an O vacancy with added H near the interface of SiO2 on the polar faces of 4H-SiC, 3.1 Å into the amorphous SiO2 from interface 1, the Si face, (0001), of 4H-SiC against SiO2; HISS (remark: one site in one model; a metastable level in HSE06; the passivant doesn't stay bonded at the defect; the same calculation in HSE06 missed its lab check); (+3/+2) charge transition level above the VBM of 4H-SiC 0.94 eV